* monoclinic ordered AgAlS0.5Se1.5 (C2): r2SCAN meta-GGA mean separation ⟨d⟩ between aluminum and its 4 closest neighbors 2.360 Å
* orthorhombic BaAlGaSe4 (Ama2): r2SCAN meta-GGA mean separation ⟨d⟩ between aluminum and its 4 closest neighbors 2.403 Å
* monoclinic ordered In0.8Al0.1Ga0.1As (Cm): r2SCAN meta-GGA mean separation ⟨d⟩ between aluminum and its 4 closest neighbors 2.486 Å, mean separation ⟨d⟩ between gallium and its 4 closest neighbors 2.491 Å
* monoclinic AlInB4SbAs5 (Cm): DFT (PBEsol) mean separation ⟨d⟩ between aluminum and its 4 closest neighbors 2.492 Å, mean separation ⟨d⟩ between indium and its 4 closest neighbors 2.574 Å
* triclinic In2Al3GaP3As3 (P1): r2SCAN meta-GGA mean separation ⟨d⟩ between aluminum and its 4 closest neighbors 2.431 Å
* triclinic ordered Al0.5Ga0.5P0.25As0.5Sb0.25 (P1): HSE06 hybrid DFT mean separation ⟨d⟩ between aluminum and its 4 closest neighbors 2.487 Å